First-principles data

Calculations on a single Sn adatom at a close-packed step of Rh(100) with DFT-PBEsol yield a distance to the nearest Rh atom (at the step's foot) of 2.70 Å, a Bader charge (at the step's foot) of 0.54 e and a magnitude of its Hirshfeld spin moment (at the step's foot) of 0.00 μB.
With r2SCAN+rVV10//rev-vdW-DF2, we obtain for the reaction Si2Cl6* → 2 SiCl3* on Si-terminated PtSi(011) (axes b < a < c) precovered with 3.8 PF3 per nm² (1.58 nm² cell) (remark: the same calculation in rev-vdW-DF2 missed its lab check on clean surfaces' barriers; the layer has a lower arrangement that the search missed; the surface itself rearranges; only an estimate, as no saddle converged; the clean surface's value is doubtful; it binds differently on the clean surface) an energy of the transition state less that on the clean surface, both relative to the gas of 0.55 eV.
With rev-vdW-DF2, we obtain for oxygen in-diffusion at Cu(111) (the most weakly bound atom of an adsorbed layer of 9.9 O atoms/nm² (5 per cell), with the others left on the surface, from its most stable site on the surface to that up to 2.15 Å deep) (remark: not checked against measurements; the layer reconstructs the surface, and other reconstructions may be lower; metastable, as a structure with a displaced host atom lies over 1 eV lower; a whole plane shifted sideways, so it may depend on the slab's size; the highest saddle was missed, so the barrier is only a lower bound; a lower minimum on the outer side makes the barrier from there higher; the saddle leads to a state with a displaced host atom) a rate prefactor (300 °C) of 6e+12 s⁻¹.
Calculations on an ordered monolayer of the alkyne C8H6 (Ge-H* + R-C≡CH → Ge-CH=CHR*, R = phenyl) on Ge(111) with a full monolayer of atomic H in atop positions (3.61 molecules per nm², 2 per cell) with optB88-vdW on rev-vdW-DF2 geometries (remark: not checked against measurements) yield a reaction energy per molecule (from the uncoated surface and the gas, negative if favourable) of -2.36 eV.
With rev-vdW-DF2, we obtain for an ordered monolayer of the phosphonic acid C7H9O3P (R-PO(OH)2 → RPO3H* + ½ H2, R = benzyl) on bare Ir(111) surface (4.49 molecules per nm², 2 per cell) (remark: not checked against measurements; a thicker slab probably binds a little more strongly) a reaction energy per molecule (from the uncoated surface and the gas, negative if favourable) of -1.50 eV and a reaction energy per area (from the uncoated surface and the gas, negative if favourable) of -6.7 eV/nm².
With DFT (r2SCAN), we obtain for a Zn atom (bonded to 4 O; 2.84 Å from the defect) at an O vacancy holding two H (charge +2; as one H on metal and a hydroxyl; the missing O was bonded to 2 In and 1 Ga; nearest metals In at 2.0 Å, In at 2.1 Å, Ga at 2.8 Å, Ga at 3.0 Å and Ga at 3.4 Å) in amorphous In-Ga-Zn oxide (In:Ga:Zn = 3:2:1) (remark: such values missed their lab check; a learned potential made the glass; the sign means little, as η is near 1) a quadrupole coupling C_Q of ⁶⁷Zn of 22.4 MHz and a field-gradient asymmetry η of 0.91.
Calculations on an extra Ti atom in silicon-rich hydrogenated amorphous silicon nitride (SiN:H) with 13% H (charge +3, mean over cells' lowest sites) with DFT (r2SCAN) (remark: this method missed its lab check; the glass is a bond-switching model; the guest binds to a flaw of the glass in some cells) yield a distance from Ti to its nearest atom of 1.94 Å.
With a collision-limit estimate on ωB97M(2)//PBE0-D3(BJ), we obtain for the gas-phase reaction Al(SiH3)3 → Al(SiH3)2 + SiH3 (remark: not checked against measurements) a log10 of an upper bound on the high-pressure rate constant in s⁻¹ (200 °C) of -12.8, a log10 of an upper bound on the high-pressure rate constant in s⁻¹ (300 °C) of -7.4 and a log10 of an upper bound on the high-pressure rate constant in s⁻¹ (400 °C) of -3.6.
With HSE06 ΔSCF on r2SCAN+rVV10 geometries, we obtain for a C atom (in a molecule with no bond to the surface; bonded to 3 H and C; one of 4 alike) of intact adsorbed Si(OEt)4 on trimethylsilylated α-cristobalite SiO2(101) (2.4 OSiMe3/nm², 2.4 OH/nm²) (coverage 0.61 per nm²) (remark: its lab check passed, but had no case like this; one of several forms of this termination) a core-level C 1s binding energy (from the vacuum level of the adsorbate-free surface, calibrated to one measured line) of 289.71 eV.
With harmonic transition-state theory on r2SCAN+rVV10//rev-vdW-DF2, we obtain for RuCl2(CO)3* → RuCl(CO)3* + Cl* on Ru(0001) (remark: the same calculation in rev-vdW-DF2 missed its lab check on barriers; a ligand is bound by another atom than usual; it probably has a faster way to split; further bonds break past the saddle) a log10 of the backward rate constant in s⁻¹ (300 °C, per site at unit coverages) of 4.5.
Calculations on O adatom on Mo(321) precovered with 9.0 CO per nm² (1.11 nm² cell) with rev-vdW-DF2 (remark: the layer rearranges into a higher form than its reference, and a lower one may exist; the layer has a lower arrangement that the search missed; the search may have missed a lower arrangement of the layer) yield a net Bader charge on the adsorbate of -1.02 e, a work function change on adsorption of -0.04 eV and a highest harmonic wavenumber of the adsorbate of 529 cm-1.
With r2SCAN+rVV10, we obtain for polar orthorhombic (Pca21) Hf0.5Zr0.5O2 with Al on 3.12% of the cation sites, Gd on 3.12% of the cation sites and compensating vacancies on 1.56% of the O sites (stress-free, one quasi-random Hf15Zr15AlGdO63 cell) (remark: not checked against measurements) a lattice constant a of 5.258 Å, a lattice constant b of 5.051 Å and a lattice constant c of 5.083 Å.
Calculations on substitutional Ta on the Si site at the Lomer dislocation core in Si [#227] (Burgers vector 1/2⟨110⟩, line along ⟨110⟩, glide plane (001), core structure: 5/7 ring, one defect per 15.4 Å of line) with DFT (r2SCAN) (remark: not checked against measurements; the crystal between the cell's cores is strongly sheared) yield a transition level above the bulk valence band (+1/0, at the core) of 0.25 eV, a transition level above the bulk valence band (+1/0, in the bulk) of 0.15 eV and a transition level above the bulk valence band (0/-1, in the bulk) of 0.51 eV.
Calculations on the reaction 1/2 Br2(g) → Br(surface) on initially bare ZrN(100), after adsorbing 7.2 Br per nm² (0.84 nm² cell) with rev-vdW-DF2//r2SCAN+rVV10 (remark: not checked against measurements) yield a mean reaction energy (from zero up to this coverage) of -2.37 eV and a mean reaction energy (from 4.8 per nm² up to this coverage) of -1.92 eV.
With r2SCAN+rVV10//rev-vdW-DF2, we obtain for the surface reaction Si2H6* + Cl* ⟶ SiH3SiH2* + HCl* over Si-terminated TaSi2(10-12) with 9.2 nm⁻² of preadsorbed Cl (1.53 nm² cell) (remark: the same calculation in rev-vdW-DF2 missed its lab check on clean surfaces' barriers; the surface itself rearranges; the layer rearranges into a higher form than its reference, and a lower one may exist; the layer has a lower arrangement that the search missed; the barrier may be too high, as the path starts above the reactants' lowest state; may include a further rebuilding of the surface; the layer is metastable) a reverse activation barrier from the separately adsorbed products of 2.37 eV.
Calculations on XeF2 adsorbed on GaN(0001), with NH2 on three in four of the top Ga atoms and NH3 on the rest (coverage 0.95 per nm², intact) with HSE06-D3//r2SCAN+rVV10 (remark: not checked against measurements; the slab has an unscreened polarization field; at best metastable, as a reacted form is lower in r2SCAN+rVV10) yield an adsorption energy (negative if bound) of -0.32 eV.
With r2SCAN+rVV10, we obtain for the band of the symmetric Si-Cl stretch of Cl bonded to Si (the 2nd highest in wavenumber of 3 such; one mode per cell) at the reacting site after the step O-H* + Si2Cl6 → O-Si(SiCl3)Cl2* + HCl (SiCl3 = trichlorosilyl) on a-InGaZnO4 (6.9 OH/nm²) (1.2 nm² cell) (remark: one small patch, and a learned potential made the glass; the product may have lower forms) a mean length of the stretching bonds of 2.056 Å and a Cartesian force constant between the bond's two atoms (along the bond) of 13.9 eV/Å².
Calculations on a C atom (bonded to 3 H and Al) of intact adsorbed AlMe2(OiPr) on distorted, bare (100) slab of cubic TaN (coverage 0.65 per nm²) with RPBE ΔSCF on r2SCAN+rVV10 geometries (remark: its lab check passed, but had no case like this; the thin slab distorts; the surface is metastable, as it has a lower form; the slab is probably too thin, so it may be 0.4 eV off; the hole is probably overscreened in this small cell) yield a core-level C 1s binding energy (from the Fermi level, calibrated to one measured line) of 284.75 eV.
Calculations on interstitial S in TiAlN2 [I41/amd] (most stable site, S taken from H2S with release of H2) with RPBE on rescaled r2SCAN geometries (remark: not checked against measurements; the small cell strains the interstitial, raising its energy) yield a solution energy (without zero-point energy) of 6.10 eV and a solution energy (with zero-point energy from r2SCAN) of 6.04 eV.
With DFT (r2SCAN), we obtain for a Zn atom (bonded to 4 O; 3.97 Å from the defect) at an O vacancy holding one H (charge +1; as H on metal; the missing O was bonded to 2 Ga and 1 Zn; nearest metals Zn at 1.9 Å, Ga at 2.0 Å, Ga at 2.4 Å, Zn at 3.2 Å and Ga at 3.3 Å) in amorphous Ga-Zn oxide (Ga:Zn = 1:2) (remark: such values missed their lab check; a learned potential made the glass) a quadrupole coupling C_Q of ⁶⁷Zn of 18.7 MHz and a field-gradient asymmetry η of 0.57.
With DFT-PBEsol, we obtain for Ag substituting for Rh at the Σ5 (310)[001] symmetric tilt grain boundary in CsCl-type RhAl (one solute atom per 0.84 nm²) (remark: not checked against measurements) a segregation energy from a substitutional site in bulk RhAl (negative if bound) (most stable site) of -1.37 eV.
Calculations on the reaction of the SiO2 model cluster Si(OSiH3)3-OSiH3 with HF2⁻ and NH4⁺ in water that breaks the Si–O bond (3 further explicit waters, etchant at 1 mol/L, its parts already together, an alternative to the lowest path found, associative path) with LC-ωPBE-D3(BJ)/SMD//B3LYP-D4 (remark: this method missed its lab check) yield a Gibbs energy barrier at 25 °C (largest rise from the reactants or any minimum reached first) of 60.8 kJ/mol.
With HSE06-D3(BJ)//r2SCAN+rVV10, we obtain for the reaction Al* + 3 F* + 2 THF(g) → AlF3(THF)2(g) at the added Al atom (originally bonded to 5 F) on α-AlF3(01-12) with one extra AlF3 formula unit (1.92 nm² cell) (remark: not checked against measurements) an overall reaction energy per atom removed of 0.84 eV.
With r2SCAN+rVV10, we obtain for iron replacing gallium (Fe_Ga) in ordered Ga0.5Al0.5Sb [#115] (an ordered alloy) a distance from the Fe atom to its nearest neighbour, Sb (charge 0) of 2.61 Å, a displacement of the Fe atom from the lattice site (charge 0) of 0.03 Å, a distance from the Fe atom to its nearest neighbour, Sb (charge -1) of 2.59 Å and a displacement of the Fe atom from the lattice site (charge -1) of 0.02 Å.